Formula; Symmetry; Theory; Mean atomic volume [Å³ per atom]
Ce2Cu2Cd; Immm; PET-OMat-S (machine-learned potential); 22